Calculated properties

* P63/mmc Hf(10-10) on Fm-3m BaSe(100): r2SCAN+rVV10 with HSE06 band edges (remark: this method failed a lab check: a barrier's change between two metals on one substrate) Schottky barrier height for electrons 0.10 eV, Schottky barrier height for holes 2.57 eV
* Y5Sn3 on 6H-SiC(000-1): r2SCAN with HSE06 band edges (remark: this method failed its lab check) Schottky barrier height for electrons 1.26 eV, Schottky barrier height for holes 1.65 eV
* Au5Sn on 6H-SiC(000-1): r2SCAN with HSE06 band edges (remark: this method failed its lab check) Schottky barrier height for electrons 0.90 eV, Schottky barrier height for holes 2.01 eV
* ScRe2 on a GaN(0001) substrate: r2SCAN with HSE06 band edges (remark: this method failed its lab check) Schottky barrier height for electrons -0.69 eV, Schottky barrier height for holes 3.85 eV
* InGaAs2(100) [zincblende (110)] contacted by V3Sb(110): r2SCAN+rVV10 with HSE06 band edges (remark: this method failed a lab check: a barrier's change between two metals on one substrate) Schottky barrier height for electrons -0.09 eV, Schottky barrier height for holes 0.65 eV
* TaNi2 on Si(111): r2SCAN with HSE06 band edges (remark: this method failed its lab check) Schottky barrier height for electrons 0.53 eV, Schottky barrier height for holes 0.58 eV
* NiSi0.5Ge0.5(10-1) contact on Si0.5Ge0.5(111) with In at the Ge or Si site of the interface, 1.88·10¹⁴ at./cm²: DFT-HSE06 (remark: an idealized interface; the same calculation in r2SCAN failed its lab check) electron Schottky barrier height 0.59 eV, ΦBp 0.33 eV
* I4/mcm CuAl2(110) on R-3m BaGeF6(11-20): r2SCAN+rVV10 with HSE06 band edges (remark: this method failed a lab check: a barrier's change between two metals on one substrate) Schottky barrier height for electrons 1.26 eV, Schottky barrier height for holes 7.30 eV
* Ca3PN(110) contacted by CoAl(110): r2SCAN+rVV10 with HSE06 band edges (remark: this method failed a lab check: a barrier's change between two metals on one substrate) Schottky barrier height for electrons 1.66 eV, Schottky barrier height for holes -0.04 eV
* ZnSe(100) contacted by Ir3Si4(100): r2SCAN+rVV10 with HSE06 band edges (remark: this method failed a lab check: a barrier's change between two metals on one substrate) Schottky barrier height for electrons 0.95 eV, Schottky barrier height for holes 1.39 eV
* PdBi2/single-layer antimonene junction: r2SCAN+rVV10 with HSE06 band edges (remark: this method failed a lab check: a barrier's change between two contacts, against spectra) Schottky barrier height for electrons 0.557 eV, Schottky barrier height for holes 0.912 eV
* Be_Ga at the Au(001)/GaAs(001) interface, 1.56·10¹⁴ at./cm²: DFT-HSE06 (remark: a nearly equal site gives another shift; an idealized interface; the same calculation in r2SCAN failed its lab check on Si and Ge) electron Schottky barrier height 1.19 eV, ΦBp 0.16 eV
* Nb5Si3 on a Si(001) substrate, with Ba segregated at the interface: r2SCAN with HSE06 band edges (remark: this method failed its lab check) Schottky barrier height for electrons 0.36 eV, Schottky barrier height for holes 0.76 eV
* Y2Au on Si(001): r2SCAN with HSE06 band edges (remark: this method failed its lab check) Schottky barrier height for electrons 0.11 eV, Schottky barrier height for holes 1.01 eV
* HfRh3 on an InAlAs2(110) substrate: r2SCAN with HSE06 band edges (remark: this method failed its lab check) Schottky barrier height for electrons 0.51 eV, Schottky barrier height for holes 0.85 eV
* Cr3Si on a Si(001) substrate, with Sn segregated at the interface: r2SCAN with HSE06 band edges (remark: this method failed its lab check) Schottky barrier height for electrons 0.52 eV, Schottky barrier height for holes 0.60 eV
* Fe3Si on a CdSe(0001) substrate: r2SCAN with HSE06 band edges (remark: this method failed a lab check: a barrier's change between two contacts on one III–V crystal; this method failed a lab check: a barrier's change between two nitrides or other such compounds on Si or Ge) Schottky barrier height for electrons -0.25 eV, Schottky barrier height for holes 1.66 eV
* Pd3P2S8(0001) contacted by Ti2AlN(0001): r2SCAN+rVV10 with HSE06 band edges (remark: this method failed a lab check: a barrier's change between two metals on one substrate) Schottky barrier height for electrons 0.99 eV, Schottky barrier height for holes 1.53 eV
* ScGa2 on a ZnO(10-10) substrate: r2SCAN with HSE06 band edges (remark: this method failed its lab check) Schottky barrier height for electrons -0.31 eV, Schottky barrier height for holes 2.81 eV
* Hf2Ga on an AlN(0001) substrate: r2SCAN with HSE06 band edges (remark: this method failed its lab check) Schottky barrier height for electrons 2.27 eV, Schottky barrier height for holes 3.34 eV
* NiZn on Ge(110): r2SCAN with HSE06 band edges (remark: this method failed its lab check) Schottky barrier height for electrons 0.41 eV, Schottky barrier height for holes 0.24 eV
* GaN with a Ga0.7Hf0.3O1.65 overlayer: r2SCAN with hybrid band edges (remark: a learned potential made the glass; this method failed a lab check: barrier for electrons) conduction band offset (Ga0.7Hf0.3O1.65 relative to GaN) 0.80 eV
* PtGe on a SiGe(110) substrate: r2SCAN with HSE06 band edges Schottky barrier height for electrons 1.08 eV, Schottky barrier height for holes -0.05 eV
* ScNi2Ga on a Si(110) substrate: r2SCAN with HSE06 band edges (remark: this method failed its lab check) Schottky barrier height for electrons 0.36 eV, Schottky barrier height for holes 0.76 eV
* monolayer ZrSe2 on Ti2CCl2: r2SCAN+rVV10 with HSE06 band edges (remark: this method failed a lab check: a barrier's change between two contacts, against spectra) Schottky barrier height for electrons 0.23 eV, Schottky barrier height for holes 0.812 eV
* Hf5Ge3 on a Ge(111) substrate: r2SCAN with HSE06 band edges Schottky barrier height for electrons 0.49 eV, Schottky barrier height for holes 0.16 eV
* ZrMo2O8(20-1) contacted by Sc5Ge3(0001): r2SCAN+rVV10 with HSE06 band edges (remark: this method failed a lab check: a barrier's change between two metals on one substrate) Schottky barrier height for electrons 0.51 eV, Schottky barrier height for holes 3.82 eV
* Pd2Si on InAs(110): r2SCAN with HSE06 band edges (remark: this method failed a lab check: a barrier's change between two contacts on one III–V crystal; this method failed a lab check: a barrier's change between two nitrides or other such compounds on Si or Ge) Schottky barrier height for electrons -0.45 eV, Schottky barrier height for holes 0.70 eV
* PdGa on a diamond(111) substrate: r2SCAN with HSE06 band edges (remark: this method failed its lab check) Schottky barrier height for electrons 4.23 eV, Schottky barrier height for holes 1.07 eV
* BeO(10-10) contacted by Ti2AlC(0001): r2SCAN+rVV10 with HSE06 band edges (remark: this method failed a lab check: a barrier's change between two metals on one substrate) Schottky barrier height for electrons 4.55 eV, Schottky barrier height for holes 5.05 eV
* TiN(001) bonded to tetragonal zirconia-structured HfO2(001): r2SCAN+rVV10 with HSE06 band edges Schottky barrier height for electrons 1.19 eV [measured: TiN on HfO2: Schottky barrier for electrons 2.6 eV (polycrystalline ALD film)]
* 4H-SiC with an Al2Zr2O7 overlayer: r2SCAN with hybrid band edges (remark: a learned potential made the glass; this method failed a lab check: barrier for electrons) conduction band offset (Al2Zr2O7 relative to 4H-SiC) 0.687 eV